Simulation summary

Hf2CoSi2 (C2/m), (10-1) surface by DFT (r2SCAN) => E_vac − EF 4.06 eV
K2SbF5 (Cmcm, #63) by DFT (r2SCAN) => mass per unit volume 3.62 g/cm^3, E_coh 3.91 eV per atom
Ca2Fe2N3 (C2/m) by DFT (r2SCAN) => ΔHf -0.73 eV per atom
Rb2NaAu2 (Immm, #71), (110) facet, slab: large by DFT (r2SCAN) => energy of adsorption of OOH (r²SCAN meta-GGA) 1.85 eV
Cu5Sn7 (I4mm, #107) by r2SCAN+rVV10 => calculated electronic band gap 0.00 eV
Zr2CuAl5 (Pbam, #55) by DFT (r2SCAN) => net spin moment 0.00 μB/atom
NiPt3O6 (Cmmm, #65), (021) facet by r2SCAN+U+rVV10 => γ_surf 1.65 J/m2
Y12Co6Si (Im-3, #204), (110) facet by DFT (r2SCAN) => E_vac − EF 3.32 eV
langasite-type Ca3Ga3NbSi2O14 by DFT (r2SCAN) => modulus of rigidity (G) 40 GPa, Young modulus 106 GPa
Mg2In2S5 (P-3m1, #164) by DFT (r2SCAN) => modulus of rigidity (G) 17 GPa, Young modulus 43 GPa
rutile (TiO2), Fe interstitial (Fe_i) by DFT (r2SCAN) => relaxation volume of one Fe interstitial 10.6 Å³, net cell magnetic moment change ΔM for one added Fe atom 2.65 Bohr magnetons
CsPdAs (Immm, #71) by DFT (r2SCAN) => modulus of rigidity (G) 14 GPa, Young modulus 36 GPa
Sr3Rh(CN)3 (P6_3/m, #176) by the study of doping limits (r2SCAN, against HSE06's band edges) => depth of the n-type pinning level below the bottom of the conduction band -0.078 eV, EF − EV at the p-type doping limit 0.32 eV
HfNbC2 (R-3m, #166), (10-14) facet by RPBE => adsorption energy of atomic nitrogen at the GGA-RPBE level 0.31 eV
Ba3Al2P4 (Pnma) by DFT (r2SCAN) => modulus of rigidity (G) 26 GPa, Young modulus 65 GPa
BaHf4N6 (C2/m, #12) by DFT (r2SCAN) => incompressibility 149 GPa